Simulation summary

At the DFT-r2SCAN level, a Ta substitutional on Ga in zinc-blende GaAs (neutral defect with 2 unpaired electrons) shows a distance from Ta to As (the 4 nearest As) of 2.52 Å and a stretching force constant between Ta and As (the 4 nearest As) of 9.2 eV/Å². At the ωB97M-V/C-PCM//B3LYP-D4 level, the oxidation of the Ge–Ge bond in the Ge model cluster GeH2F-GeH3 by aqueous H2O2 (3 extra explicit H2O, [etchant] = 1 M, multistep oxidation pathway) (remark: this method missed its lab check; in ωB97M-V/SMD it lies below a neighboring minimum, so is no barrier from that side) shows a Gibbs energy of the first transition state relative to the separated reactants (Ge-O forms and 2 H transfers, 25 °C) of 79.1 kJ/mol.